## TiNiSi₂ [Pmn2₁]
SevenNet-l3i5 (machine-learned potential) results
formation enthalpy: -0.5 eV per atom

## cerium nickel borocarbide [I4/mmm]
PET-OMat-S (machine-learned potential) results
formation enthalpy: -0.5 eV per atom

## K4BePAs [R3m]
PET-MAD-S 1.6 (machine-learned potential) results
formation enthalpy: -0.5 eV per atom

## Li4Ga2AlInO8 [C2]
SevenNet-l3i5 (machine-learned potential) results
formation enthalpy: -2.1 eV per atom

## InGaN₂ [I-42d]
DFT-PBEsol results
remark: doubtful: it includes the strain energy of another functional's geometry
formation enthalpy: -0.4 eV per atom

## gallium arsenide
PET-OMAD-S (machine-learned potential) results
formation enthalpy: -0.3 eV per atom
measured: formation enthalpy = -0.368 eV/atom (298 K)

## Ge₃As₄ [P-43m]
DFT (LDA) results
formation enthalpy: 0.0 eV per atom

## orthorhombic silver sulphate
MACE-MPA-0 (machine-learned potential) results
formation enthalpy: -1.0 eV per atom
measured: formation enthalpy = -170.5 kcal/mol (298 K)

## niobium diarsenide [C2/m]
DFT-PBEsol results
formation enthalpy: -0.6 eV per atom

## TiPtCuAl₃ [Amm2]
DFT-PBEsol results
formation enthalpy: -0.6 eV per atom

## FeNi₂Br₆ [C2/m]
rev-vdW-DF2 results
formation enthalpy: -0.6 eV per atom

## BST50 [R3m]
SevenNet-l3i5 (machine-learned potential) results
formation enthalpy: -3.1 eV per atom